Formula & Space group & Method & ρ [g/cc] & avg. NN distance r$_{NN}$ [angstrom] & a [angstrom] & Lattice constant b [angstrom] & Unit-cell edge length c [angstrom] & avg. NN distance at the Pd site (12 neighbors) [angstrom] \\
\hline
MnCoPd$_2$ & Pmmm & DFT (PBE) & 9.724 & 2.673 & 2.756 & 3.688 & 5.490 & 2.704 \\